First-principles data

Calculations on the hexagonal stacking inclusion, four layers thick, on (111) in indium arsenide InAs (F-43m) (both faces together) with r2SCAN yield a dilatation normal to the fault plane of 0.036 Å and a change in electron potential energy across the fault in the direction of the cation face of 0.047 eV. Calculations on a surface O atom (bonded to 3 Hf, and to Si of the adsorbate; 1.1 Å below the adsorbate-free surface's top heavy atom) beside intact adsorbed SiH3(NiPr2) on hydroxylated monoclinic HfO2(-111), with 2.3 terminal OH and 2.3 bridging OH per nm² (coverage 0.76 per nm²) with r²SCAN+rVV10 yield a minimum O–Hf bond length of 2.25 Å, a maximum O–Hf bond length of 2.39 Å and a distance from surface O to the bonded Si atom of the adsorbate of 1.72 Å.